Calculated properties

Within ωB97X-D3(BJ), the gas-phase silylation ScCp2Cl + SiH4 → Sc(SiH3)Cp2 + HCl is found to have a Sc–Si internuclear separation for the new bond in the first-listed product of 2.69 Å, a first-product Mayer bond order for the newly created Sc–Si bond of 0.87, a first product's Hirshfeld charge on scandium of 0.39 e, a newly formed H–Cl bond distance in product 2 of 1.28 Å and a Mayer bond order of the new H-Cl bond in the second product of 0.99. Within ωB97X-D3(BJ), gaseous Sc(SiMe3)Cl2 (name: dichloro(trimethylsilyl)scandium) is found to have a d(Sc–Si) of 2.671 Å, a Sc(center)–Cl(ligand) distance of 2.287 Å, a Cl–Sc–Cl angle of 134 deg and a θ_Cl-Sc-Si of 112 deg.